Q: What does an independent-particle absorption spectrum (r2SCAN, shifted to HSE06's gap) give for LiGaWMo$_{2}$O$_{8}$ [Cmc2$_{1}$, No. 36] (gap: HSE06, wavelength: 633, thickness: 500)?
A: The theoretical height of the onset of absorption above the band gap is 0.01 eV, the refractive index at 633 nm is 2.76 and the birefringence at 633 nm is 0.827.

Q: What does r2SCAN+U give for spinel ZnCo$_{2}$O$_{4}$?
A: The density is 6.25 g/cm³ and the energy above competing phases is -47 meV/atom.

Q: What does phonons alone in PBEsol, at 300 K give for Mg$_{3}$B$_{4}$O [R$\bar{3}$m, No. 166]?
A: The mean free path of electrons at 300 K is 12.5 nm.

Task: estimate the HSE result for the barium bismuth niobium oxide Ba$_{2}$BiNbO$_{6}$ [R$\bar{3}$, No. 148].
Answer: formation energy -2.50 eV/atom